Simulation summary

three-N-backbonded Ga dangling bond plus OH near the interface between Si3N4 and the polar faces of GaN, 0.6 Å into the GaN from interface 1, the Ga face, (0001), of GaN against Si3N4 by DFT-HSE06 (remark: one site in one model; the site was built around H, so may be tight; a lower structure may be missing; the passivant also bonds to other atoms; its depth differs with its charge; not checked against measurements) → energy released on binding a free OH radical (positive if bound), charge 0 throughout 5.35 eV, ΔEb (positive if bound) relative to a free OH radical for EF = E_VBM(GaN) 2.70 eV, ΔEb (positive if bound) vs. free •OH, EF = (E_VBM + E_CBM)/2 of GaN 4.30 eV